amorphous In-Ga-Zn oxide (In:Ga:Zn = 1:1:4), metal with a share of the trapped electrons at interstitial H (charge -1; with two electrons trapped on metals)
functional: r2SCAN
remark: such values missed their lab check, which had only other elements; a learned potential made the glass; some sites may ionize in a larger cell; some sites aren't minima in HSE06; some sites include a lasting rearrangement of the glass; most sites are probably less stable than at charge +1
average absolute ¹¹⁵In quadrupole coupling constant C_Q over 26 sites occupied by In: 297 MHz
¹¹⁵In nuclear quadrupole coupling constant C_Q (absolute value, minimum over 26 indium sites): 165 MHz
largest absolute ¹¹⁵In quadrupole coupling constant C_Q among 26 sites where the atom is In: 500 MHz
¹¹⁵In C_Q magnitude std. dev. (1σ, 26 In sites): 96 MHz
unsigned ¹¹⁵In QCC (C_Q), avg. of the 12 sites with In–O CN of 3: 305 MHz
unsigned ¹¹⁵In QCC (C_Q), avg. of the 10 sites with In–O CN of 4: 276 MHz

substitutional W (for Sc) at the Al3Sc(111)‖BLG coincidence interface, interfacial area of 0.87 nm² per solute, 3:16 surface-cell matching, rotated 30°, strains of 1.8% and 1.8% applied to the graphene
functional: r2SCAN+rVV10
remark: not checked against measurements; an idealized interface, with no sites tried inside the graphene
free-surface segregation energy (substitutional, bulk Al3Sc reference, solute on the Al3Sc fracture face, negative = binding): -1.09 eV

rutile TiO2 with 1 Ti replaced by Sc and 1 by V in a supercell of 16 formula units, stress-free Cm structure, most stable atomic arrangement found, ideal rutile cell setting (a ≤ b)
functional: r2SCAN+rVV10
remark: this method missed its lab check; the cell is polar, so this may be a frozen ferroelectric's response; undoped rutile TiO2 comes out much too soft
soft TO mode frequency for E ∥ a: 57 cm-1
b-axis soft-mode frequency: 57 cm-1
wavenumber of the soft transverse optical phonon polarised along c: 76 cm-1
soft-mode dielectric strength normalised to the sum over all polar phonons (E ∥ a): 0.33
proportion of the ionic dielectric response along b arising from the soft phonon: 0.33
relative weight of the soft mode in the phonon part of the permittivity (E ∥ c): 0.22

hafnon (HfSiO4), Y atom occupying a Hf lattice site adjacent to a vacancy on the O sublattice, charge 0, spin 1/2, about Cs symmetry, nucleus: Hf with 7 O at 2.06 to 2.24 Å, 3.14 Å from the atom with the most spin
functional: PBEsol on HSE06 geometries
remark: this charge is never the stable one
∫(ρ↑ − ρ↓) dV over the atom's Voronoi cell: 0.047 electrons

α-cristobalite SiO2(101) slab bearing 4.9 single silanols (≡Si-OH) per square nanometer of surface, band of the antisymmetric Hf-Cl stretch of Cl bonded to Hf (one mode per cell) at the reacting site after the step Zr-O-H* + HfCl4 → Zr-O-HfCl3* + HCl (earlier: ZrCl4 binds at O-H and loses Cl as HCl, then H2O replaces the grafted group's Cl with OH, releasing HCl (three times)), in-plane cell area of 1.6 nm²
functional: PBEsol
remark: not checked against measurements; the product may have lower forms; less sure, as it couples to atoms that were held
IR intensity per cell with the field normal to the surface: 1.1 km/mol

gaseous VCl3(NEt2), name: trichloro(diethylamido)vanadium
functional: G0W0@ωB97X-D3(BJ)//ωB97X-D3(BJ)
remark: not checked against measurements
binding energy of occupied level 7, counted from the highest, with levels of like energy grouped: 12.0 eV
binding energy of occupied level 8, counted from the highest, with levels of like energy grouped: 12.3 eV
binding energy of occupied level 9, counted from the highest, with levels of like energy grouped: 12.4 eV
binding energy of occupied level 10, counted from the highest, with levels of like energy grouped: 12.5 eV
binding energy of occupied level 11, counted from the highest, with levels of like energy grouped: 12.7 eV
binding energy of occupied level 12, counted from the highest, with levels of like energy grouped: 12.9 eV

Si2N2O (Cmc21), vanadium (V, which isn't a vacancy) on Si's site, net spin 1 μB at charge 0 and 2 μB at charge -1
functional: HISS
mass-weighted structural difference ΔQ = (Σ mi ΔR_i²)^½ between charge states 0 and -1: 1.49 amu^½ Å
maximum atomic displacement between charge states 0 and -1: 0.18 Å

NbB2 (niobium boride) (P6/mmm), vacancy-assisted Al migration, Nb-site substitutional–vacancy pair, vacancy also on the Nb site
functional: optB86b-vdW on r2SCAN geometries
remark: the same calculation in r2SCAN missed its lab check
Ea for diffusion at constant cv: 5.06 eV